Calculated properties

formula	symmetry	case	method	computed E_gap [eV]
YCo₅	P6/mmm, #191	-	AM05	0.00
Au5AgSb	P4/mmm	-1.5% biaxial strain in the (100) plane	r2SCAN	0.00